Computed values

Compound, Symmetry, Case, Theory, Result
Nd2O3, Ia-3, at 600 K, r²SCAN, median free path (heat carriers) 69 nm; median speed (heat carriers) 2.7 km/s; median lifetime (heat carriers) 21 ps
calcium molybdenum oxide (Ca3Mo2O7), "Cc, #9", at 300 K, r2SCAN+U, cubic forces at classical thermal displacements percent of harmonic 16; four phonon percent of heat carrying phonons scattering 5; tunnelling percent of conductivity 13
calcium magnesium tungsten nitride (Ca2MgWN4), "Pmn21, #31", -, r²SCAN, static dielectric constant 9.8
4H-SnS2, P63mc, at 600 K, r2SCAN+rVV10, median speed (heat carriers along the worst direction) 1.5 km/s; median lifetime (heat carriers along the worst direction) 27 ps